clean monoclinic HfO<sub>2</sub>(001) slab, C atom (in C4H10AlO; bonded to 3 H and Al) of reacted AlMe2(OiPr) (split into C4H10AlO (on Hf and O) and CH3 (on Hf)), coverage 0.95 per nm²; r²SCAN ΔSCF on r²SCAN+rVV10 geometries (remark: not checked against measurements; the surface is metastable, as it has a lower form; other products may be lower); C 1s BE shift from the gas-phase DMAI value for C with bonds to 3 H and Al: -0.59 eV; initial-state part of the C 1s shift (relative to C bonded to 3 H and Al in gaseous AlMe2(OiPr)): 0.37 eV; ΔE<sub>FS</sub>(C 1s) relative to C bonded to 3 H and Al in gaseous AlMe2(OiPr): -0.96 eV
amorphous SiO2 with 4.1 OH per nm², C atom (in CH4Si; bonded to 3 H and Si) of the adsorbed product of the step O-H* + O-SiH2Me* → (O)2SiHMe* + H2 (earlier: SiH3Me binds at O-H and loses H as H2), coverage 0.69 per nm²; r²SCAN ΔSCF on r²SCAN+rVV10 geometries (remark: not checked against measurements; one small patch, and a learned potential made the glass; the surface is metastable, as it has a lower form; the product may have lower forms); core-level C 1s binding-energy shift (relative to C bonded to 3 H and Si in gaseous SiH3Me): -0.10 eV; initial-state part of the C 1s shift (relative to C bonded to 3 H and Si in gaseous SiH3Me): 0.51 eV; final-state (screening) part of the C 1s shift (relative to C bonded to 3 H and Si in gaseous SiH3Me): -0.61 eV
4H-SiC/SiO<sub>2</sub> heterostructure formed on the polar faces, C atom (bonded to 4 Si at 1.87 to 1.88 Å; 3.2 Å from the defect's centre; 3.8 Å into the 4H-SiC from the interface at the Si face (0001) of 4H-SiC) at a C vacancy (charge 0; 6.4 Å into the 4H-SiC from the interface at the Si face (0001) of 4H-SiC) in a stack; PBEsol ΔSCF on HSE06 geometries (remark: atoms' shifts narrowly missed their lab check; one small model of the interface); defect-induced shift in the C 1s binding energy of the same atom: -0.11 eV; C 1s ΔBE, initial-state part (with defect minus without, same atom): -0.04 eV; final-state component of the C 1s CLS vs. the same atom in the defect-free cell: -0.07 eV